DFT results

HSE06 on r2SCAN geometries gives the CTB on (111) in cubic ZnS (zinc sulfide) (F-43m) (rotational twin, 3% out-of-plane tensile strain, constant-stress energetics (work against the stress included)) a change in electron potential energy across the fault in the direction of the cation face of 0.012 eV.